Calculated properties

Ba3SnNb2O9 in P-3m1, +0.75% shear strain between [11-20] and [1-100] / PBEsol (remark: doubtful) / mean electron mass 1.17 m_e
tetragonal TiNbO$_{4}$ in I$\bar{4}$m2, uniaxial strain ε = +1.5% along [001] / PBEsol / volume 12.2 Å³/atom
trigonal ordered In$_{0.5}$Ga$_{0.5}$P in P3m1 / HSE06 / calculated band gap 1.53 eV; vs lab value: In0.5Ga0.5P (phase not stated): band gap = 1.83 eV (p-type)
CdSiNCl in P3m1 / LDA / volume 17.0 Å³/atom
monoclinic ordered Nb$_{0.5}$Ta$_{0.5}$W in P2/m, -2.4% equibiaxial strain in (001), other strain components zero / PBE / density of states within about 0.2 eV of the Fermi level 0.648 states/eV per atom / mean Fermi velocity 6.087 10⁵ m/s / mean in-plane stress, positive in tension -14.40 GPa
Ti2TaMo3 in Cmmm, +2% biaxial strain in the (001) plane, other dimensions held / PET-OMAD-S (machine-learned potential) / energy relative to the unstrained cell 14.48 meV/atom / mean in-plane stress, positive in tension 7.136 GPa
cubic Al$_{3}$BSb$_{4}$ in P$\bar{4}$3m, uniaxial strain ε = -3% along [001] / PBE / volume 26.7 Å³/atom
NaCo3F7 in C2/c / r2SCAN / net moment 0.82 μB/atom
Ga2Al2BP5 in R3m / r2SCAN / hole mass (harmonic mean over directions) 0.289 m_e
CdIn in Pm-3m / PBEsol+D3 / density of states at the Fermi level 0.469 states/eV per atom / mean Fermi velocity 13.44 10⁵ m/s
Sc3BTl in Pm-3m / PBEsol (remark: doubtful: differences from other cells or methods may come from unequal k-meshes, smearings or other settings) / shear modulus (Hill average) 58.64 GPa / Young's modulus (Hill average) 142.3 GPa / elastic constant C11 174.5 GPa / elastic constant C12 36.69 GPa / elastic constant C44 52.64 GPa / Poisson's ratio (Hill average) 0.213
orthorhombic ScAl$_{2}$N$_{3}$ in Cmc2$_{1}$ / PBEsol / volume 11.5 Å³/atom